Computed values

Calculations on monoclinic Mg4Si2O8NH3 in No. 8 with r²SCAN+rVV10 yield a shear modulus of 27 GPa and a Young's modulus of 72 GPa.
Calculations on orthorhombic copper hafnium vanadium oxide CuHfVO5 in No. 36 with DFT (r2SCAN) yield a calculated band gap of 0.63 eV.
With DFT (PBEsol), we obtain for rhombohedral sodium titanium vanadium nitride NaTi2VN4 in No. 166 a shear modulus of 127 GPa and a Young's modulus of 312 GPa.
With DFT (r2SCAN), we obtain for monoclinic GeMo2N4 in No. 8 (remark: the magnetic order is undecided) a largest atomic moment of 0.48 μB, a magnetisation of 0.00 T, a size of the spin polarisation at Fermi level of 0.00 % and a lead of parallel spins over the best other order of -1 meV per magnetic atom.
With r²SCAN+DMFT at 600 K with a fixed double counting, we obtain for hexagonal intermetallic Co3Ni in No. 194 (double counting: fixed, bands: r2scan, kelvin: 600) a magnetic ions' share of the states at the poorer edge of the gap by DMFT, taken as 0 if there is no gap or a wide band sets it of 0.00 %.
Calculations on monoclinic tungsten manganese silicide W4MnSi2 in No. 12 with DFT (r2SCAN) yield a largest atomic moment of 2.59 μB, a magnetisation of 0.00 T, a size of the spin polarisation at Fermi level of 0.00 % and a lead of parallel spins over the best other order of -68 meV per magnetic atom.
With DFT (PBEsol), we obtain for tetragonal strontium ruthenium nitride SrRuN in No. 131 a formation energy of -0.35 eV per atom.
Calculations on trigonal manganese iron germanide MnFeGe in No. 164 with DFT (r2SCAN) yield a shear modulus of 56 GPa and a Young's modulus of 141 GPa.
With r²SCAN+rVV10, we obtain for trigonal beryllium molybdate (BeMoO4) in No. 147 (spin polarisation off) a density of 2.86 g/cm³ and a cohesive energy of 5.88 eV/atom.
With DFT (r2SCAN), we obtain for the (10-2) surface plane of monoclinic cobalt monogermanide (CoGe) in No. 14 a work function of 4.73 eV.
Calculations on V3Se5 in C2/m with r²SCAN+rVV10 yield a volume of 23.4 Å³ per atom.
Calculations on monoclinic lanthanum hafnium cobalt silicide LaHfCoSi in No. 11 with DFT (r2SCAN) yield a density of 8.14 g/cm³, an energy above competing phases of 102 meV/atom, a cohesive energy of 5.46 eV/atom and a states at Fermi level of 0.50 per eV per atom.
Calculations on the (20-21) surface plane of hexagonal TaHf2C2N in No. 194 with DFT (r2SCAN) yield a surface energy of 2.77 J/m².
With r²SCAN+rVV10, we obtain for cubic InPb3Se3Br in No. 221 a volume of 29.2 Å³ per atom.
Calculations on monoclinic tungsten dioxide (WO2) in No. 11 with r²SCAN+rVV10 yield a density of 10.16 g/cm³, a cohesive energy of 6.58 eV/atom and a states at Fermi level of 0.203 per eV per atom. When WO2 (P21/c) is measured, the density is 11 g/cm³ and the cohesive energy is 6.71 eV per atom (heats of formation).
Calculations on cubic silver manganese vanadium sulfide Ag2MnV3S8 in No. 198 with r²SCAN+rVV10 yield a formation energy of -0.87 eV per atom.